DFT results

crystal & space group & functional & result \\
\hline
shandite Rh$_{3}$Tl$_{2}$S$_{2}$ & - & DFT-r2SCAN & sulfur 3p occupation number per atom 4.3; sulfur 3p band centre (filled states only, Fermi level at zero) -3.90 eV \\
La3MgGaSe7 & P63 & r2SCAN+rVV10 & dE_g/dP -41.7 meV/GPa; calculated ∂E$_{g}$/∂(ln V) 2.16 eV; bulk modulus B 51.8 GPa \\
TaWRh$_{6}$ & P4/mmm, #123 & DFT-r2SCAN & cell volume per atom 14.2 A^3/atom \\
Pd$_{5}$PtAl$_{2}$ & Pbam, #55 & DFT-r2SCAN & DOS at the Fermi level (SOC included) 0.71 per eV per atom \\